Computed values

Q: What does SevenNet-0 (machine-learned potential) give for Cr2Co3Cu intermetallic [#123]?
A: The Hill-averaged shear modulus G_H is 49.23 GPa, the aggregate Young's modulus Y (VRH) is 134.1 GPa, the elastic stiffness constant C11 is 262.6 GPa, the elastic stiffness constant C12 is 59.46 GPa, the elastic stiffness constant C13 is 149.9 GPa and the elastic stiffness constant C33 is 230.5 GPa.